DFT results

Formula & Symmetry & Method & Calculated bandgap [eV] & experimental value \\
\hline
lead(IV) fluoride & I4_1/a & r2SCAN+rVV10 & 2.37 & - \\
LiLaIrO5 & P-1 & DFT (r2SCAN) & 0.45 & - \\
manganous fluoride & I4_1/amd & r2SCAN+U+rVV10 & 3.56 & MnF2 (rutile, P42/mnm): band gap 9.0 eV \\
Li4Sr3Mn2N6 & C2/m & DFT (r2SCAN) & 0.22 & - \\